Computed values

| crystal | space group | system | functional | remark | result |
|---|---|---|---|---|---|
| tetragonal SrTiO3 | I4/mcm | Cd on Ti's site, net spin 0 μB at charge 0 and 1 μB at charge -1 | DD-r2SCAN | one charge is never the lowest (negative U); depends on the cell's size; may include a distortion of the host itself | trap level Et − Ev (-/0) 1.28 eV; trap depth Ec − Et (-/0) 2.48 eV |
| β-Ga2O3 | C2/m | pair made of a chlorine atom occupying an oxygen lattice site and a calcium atom occupying a gallium lattice site, charge +1, spin 1/2, on the O site with 3 Ga at a mean 1.91 Å and the Ga site with 6 O at a mean 2.00 Å, about C1 symmetry, nucleus: Ga with 4 O at 1.83 to 1.87 Å, 4.32 Å from the atom with the most spin | r2SCAN on HSE06 geometries | the isotropic part lacks core polarization; in a test radical the isotropic part was over 25% off the all-electron value | ⁶⁹Ga isotropic hyperfine coupling -10.6 MHz; axial hyperfine coupling constant b of ⁶⁹Ga (with A∥ = a + 2b) 1.51 MHz |
| InGaZnO4 in a low-density amorphous state at 4.75 g/cm³ | - | H atom (neighbours Zn at 1.68 Å (which has 3 O), In at 2.13 Å (5 O); nearest O at 2.69 and 3.08 Å) at an O vacancy holding one H (charge 0; as H on metal; the missing O was bonded to 2 In and 1 Zn; nearest metals In at 2.1 Å, Zn at 2.2 Å, In at 2.4 Å, Ga at 3.1 Å and Ga at 3.8 Å) | LAK on r2SCAN geometries | a learned potential made the glass; it may ionize in a larger cell; this form is never the stable one in HSE06 | Ns↑ − Ns↓ in the atom's PAW sphere 0.015 electrons |
| trigonal LiNbO3 | - | copper atom occupying a niobium lattice site | G0W0 from r2SCAN + r2SCAN relaxation energies | less sure for a partly filled d or f shell; the host's gap is unsure; a doubtful quasiparticle; not converged with the cell's size; not checked against measurements | trap level Et − Ev (4-/3-) 4.66 eV |
| ordered Hf0.5Zr0.5O2 | Pc | pair made of an oxygen monovacancy and a lanthanum atom occupying a zirconium lattice site, on the O sublattice with 1 Hf and 2 Zr neighbours, average bond length 2.11 Å, total magnetization 0 μB for q = +1 and 1 μB for q = 0 | DD-r2SCAN | such values missed their lab check | ΔE_rel at q = +1, initial geometry q = 0 1.13 eV; Huang–Rhys factor for lattice relaxation after the charge-state change 0 → +1, evaluated in charge state +1 33; effective vibrational energy ħΩ of the charge +1 state along the +1/0 configuration coordinate 28 meV; ΔE_rel at q = 0, initial geometry q = +1 1.17 eV; Huang–Rhys factor for lattice relaxation after the charge-state change +1 → 0, evaluated in charge state 0 33; effective vibrational energy ħΩ of the charge 0 state along the +1/0 configuration coordinate 30 meV |
| Mn replacing Ni at the Σ3 (111)[1-10] symmetrical tilt grain boundary in C1 NiSi2 | - | areal solute density 1/0.88 nm⁻² | RPBE | not checked against measurements | solute segregation energy to the energetically preferred site from a substitutional site in bulk NiSi2 (negative if bound) 1.35 eV |
| reaction Ru(C2H5)Cp(CO)2* → Ru(CH3CH)Cp(CO)2* + H* on Ru(10-15) precovered with 11.8 H per nm² | - | 1.69 nm² surface supercell | rev-vdW-DF2 | - | transition-state C–H bond length for the bond being broken 1.48 Å; abs(ν_imag) at the TS, rigid slab 663 1/cm; Q_ads^TS (Bader, net) -0.80 e; ZPVE correction to the forward barrier height -0.13 eV |
| bilayer of GaSe-type GaInS2 (S-Ga-In-S from the bottom) on SnSe2 in AbC CbbC stacking | - | anion positions in capital letters, lowest plane first, strained to remove the lattice mismatch | optB86b-vdW | not checked against measurements | potential step ΔV (upper minus lower vacuum) -213.4 mV |
| a free-standing (011) film of 8 cation layers cut from polar orthorhombic (Pca21) HfO2 | - | polar axis c, with 3 HCl taken up on each face per 37 Å² cell | one-shot HSE06 on r2SCAN+rVV10 orbitals and geometries | not checked against measurements; the bare film is only metastable; it may have no barrier to the lower form; some molecules are loosely bound and turn easily; sensitive to the arrangement of H; only metastable | ΔIP vs. bare film (bulk VBM reference, mean of both surfaces) 1.71 eV |
| C54 TiSi2(001)/TiN(111) (N-terminated) coincidence interface with S at a substitutional Si site | - | substituting on the most open Si site, one solute atom per 1.38 nm², matched at 7:19 surface cells, rotated by 4.2°, TiN strained by -3.1% and -3.6%, with a the shortest axis and c the longest | r2SCAN | not checked against measurements; an idealized interface, with no sites tried inside the TiN; the solute relaxes over 1 Å off that site | ΔE_seg from a substitutional site in bulk TiSi2 (negative = attractive) 0.06 eV |
| ordered Mg0.25Zn0.75Se | P-43m | lithium atom occupying a zinc lattice site, chemically ordered alloy, elemental reservoirs (Δμi = 0 for all species) | rev-vdW-DF2 with HSE06 band edges | not checked against measurements | formation energy for EF in the middle of the band gap -0.37 eV; stable charge state q at midgap EF -1 e |
| Sn-doped GaN (P63mc, 1.39% of N sites substituted, 6.1×10²⁰ cm⁻³) | - | regularly spaced neutral dopants, constrained to the pristine r2SCAN cell, no SO coupling | TASK on r2SCAN geometries | not checked against measurements | ΔE_VBM (doped − undoped, lowest sublevel, maj. spin) -0.060 eV; weight of the valence band maximum (VBM) state in its lowest split level, majority spin 83 %; doping-induced valence-band-edge shift ΔEv for the second-lowest split component (majority spin) 1.319 eV; spectral weight of the next-to-lowest majority-spin level formed by the splitting of the top of the valence band 8 % |
| niobium phosphide (NbP) | I41md | suspended (112)-oriented film, 0.66 nm in thickness,, asymmetric slab of 6 atomic layers, ordered O adlayer of 3.4 atoms/nm² on the Nb-terminated top surface, T = 300 K, transport along [11-1] | r2SCAN | not checked against measurements; for the clean film: magnetic here, unlike the bulk, perhaps spuriously; for the clean film: functionals differ widely on its moments | ballistic conductance normalised by that of the bare film for the same transport direction 1.49 |
| the gas-phase protolysis SiH(CH3)3 + PH3 → CH3Si(CH3)2PH2 + H2 | - | - | CCSD(T)//ωB97X-D3(BJ) | - | H(products) − H(reactants) at 298 K -9.7 kJ mol⁻¹ |
| VN | P-6m2 | Y on V's site | optB86b-vdW on r2SCAN geometries | not checked against measurements; a structure wasn't relaxed in its final electronic state | solution energy of Y relative to bulk Y and bulk V 3.60 eV |
| monoclinic ZrO2 | P21/c | nitrogen at an interstitial site, spin-polarized, total moment 0 μB at charge state -1 and 1 μB at charge state -2 | r2SCAN | a lower electronic state was found; one charge is never the lowest (negative U); such values missed their lab check | ΔE_rel at q = -1, initial geometry q = -2 2.95 eV |